r2SCAN meta-GGA gives AgB2O6Zr [C2/c] an electron effective mass along an axis tilted 3 degrees from [101] of 3.1 m_e and an electron effective mass along an axis tilted 10 degrees from [10−1] of 6.4 m_e. r2SCAN+U predicts that CeF6Ti [Immm] has an electron effective mass m_e* along the b direction of 4.2 m_e, an electron effective mass m_e* along the a direction of 28 m_e and an electron effective mass m_e* along the c direction of 37 m_e. r2SCAN+U+rVV10 gives V3OF11 [P21] an electron effective mass m_e* along the b direction of 16 m_e and an effective mass m_n* for electrons 2° away from the a axis of 18 m_e. r2SCAN+U gives AsCr2O6Tc [P1] an electron effective mass along an axis tilted 11 degrees from [1−1−1] of 1.2 m_e, an electron effective mass along an axis tilted 19 degrees from [11−1] of 1.7 m_e and an electron effective mass along an axis tilted 18 degrees from [1−11] of 11 m_e. r2SCAN+rVV10 gives As2Au3K2Rb [R-3m] an effective mass of conduction electrons within the a–b plane of 0.17 m_e and an electron effective mass m_e* along the c direction of 1.0 m_e. r2SCAN meta-GGA predicts that IKO3 [R3] has an effective mass of conduction electrons within the a–b plane of 0.67 m_e and an electron effective mass m_e* along the c direction of 0.66 m_e. r2SCAN+rVV10 predicts that C12H16O5 [P-1] has an effective electron mass along a direction 3° from [010] of 1.4 m_e, an electron effective mass m_e* at 18° from the (001) normal of 6.1 m_e and an effective mass m_n* for electrons 22° away from the a axis of 15 m_e. r2SCAN+rVV10 predicts that C8H6ClN3O [P-1] has an effective electron mass along a direction 8° from [010] of 1.8 m_e, an electron eff. mass (9° off the (100) normal) of 5.5 m_e and an electron effective mass m_e* at 6° from the (001) normal of 27 m_e.